Calculated properties

Calculations on AlGa4P2N2Sb (space group Imm2) with WC (remark: doubtful: it includes the strain energy of another functional's geometry) yield an energy of mixing ΔE_mix (reference states: Ga4AlP4Sb and Ga4AlN4Sb, both in space group Imm2) of 50.27 meV atom⁻¹.
With DFT (r2SCAN), we obtain for Mg2GeO4 (space group Fd-3m) (+2% biaxial strain in the (001) plane) a strain energy of 7.546 meV atom⁻¹ and an avg. in-plane stress (+ = tension) of 5.848 GPa.
With PET-OMat-S (machine-learned potential), we obtain for AlAgTa (space group P4/nmm) a C44 of 49.86 GPa, a Poisson's ratio (Voigt–Reuss–Hill average) of 0.353, a v_L (polycrystal) of 4.057 km s⁻¹, a transverse elastic wave velocity in the polycrystal of 1.935 km s⁻¹ and a Debye temperature Θ_D from the average sound velocity of 249.8 K.
Calculations on HfSn3S6Se2 (space group R-3m) with DFT (PBEsol) yield a formation energy from the elements of -0.66 eV/atom.
With HISS, we obtain for Au2BaP4 (space group Fddd) a minimum optical phonon frequency ω_min at the Γ point (imaginary modes negative) of 22.40 cm⁻¹.
With WC, we obtain for PdFe4Zr (space group F-43m) a formation energy from the elements of -0.22 eV/atom.
With PET-MAD-S 1.6 (machine-learned potential), we obtain for Sc4As3S (space group Cmmm) (+1% biaxial strain in the (001) plane) a volume of 20.1 A^3/atom.
With SevenNet-0 (machine-learned potential), we obtain for Cu3Nb (space group Pm-3m) (remark: without LO-TO splitting) a highest optical phonon frequency at Γ of 226 cm⁻¹.
Calculations on AgYSeS (space group P3m1) (biaxially strained by +0.5% in the (0001) plane) with DFT (r2SCAN) (remark: without LO-TO splitting) yield a highest optical phonon frequency at Γ of 323 cm⁻¹.
Calculations on ordered K0.5Rb1.5PtH2 (space group P-4m2) (uniaxial [100] strain of -1.6%) with DFT (r2SCAN) yield a volume of 25.9 A^3/atom.
With PET-OMAD-S (machine-learned potential), we obtain for TiSe2 (space group Fd-3m) a K_0 of 47 GPa.
Calculations on Hf2FeLiO6 (space group R3) with hybrid DFT (HSE06) yield a maximum local spin moment of 4.193 μB.